First-principles data

Crystal; Space group; Theory; Result
La6Bi2ON; Fm-3m; r²SCAN+rVV10; "mean Bader effective charge QB of La 1.15 e; mean Bader effective charge QB of Bi -1.78 e; mean Bader effective charge QB of O -1.48 e; mean Bader effective charge QB of N -1.86 e"
RhPdCuGa; F-43m, #216; r2SCAN; "mean Bader effective charge QB of Rh -0.46 e; mean Bader effective charge QB of Pd -0.41 e; mean Bader effective charge QB of Cu 0.23 e; mean Bader effective charge QB of Ga 0.65 e"
Pt6CdSn; P4/mmm, #123; r2SCAN; "mean Bader effective charge QB of Pt -0.34 e; mean Bader effective charge QB of Cd 0.76 e; mean Bader effective charge QB of Sn 1.27 e"
Sr5O(AsO4)3; P6_3/m, #176; r2SCAN; "mean Bader effective charge QB of Sr 1.68 e; mean Bader effective charge QB of As 2.78 e; mean Bader effective charge QB of O -1.29 e"
Zn2FeCr3O8; R-3m; r²SCAN+U; "mean Bader effective charge QB of Zn 1.35 e; mean Bader effective charge QB of Fe 1.91 e; mean Bader effective charge QB of Cr 1.86 e; mean Bader effective charge QB of O -1.27 e"
Cs3Al2P3; P2_1/m, #11; r²SCAN+rVV10; "mean Bader effective charge QB of Cs 0.72 e; mean Bader effective charge QB of Al 2.13 e; mean Bader effective charge QB of P -2.14 e"
CsPtO2; Cmcm, #63; r²SCAN+rVV10; "mean Bader effective charge QB of Cs 0.87 e; mean Bader effective charge QB of Pt 1.04 e; mean Bader effective charge QB of O -0.95 e"
Ni5Sb; Cmmm, #65; r2SCAN; "mean Bader effective charge QB of Ni -0.07 e; mean Bader effective charge QB of Sb 0.34 e"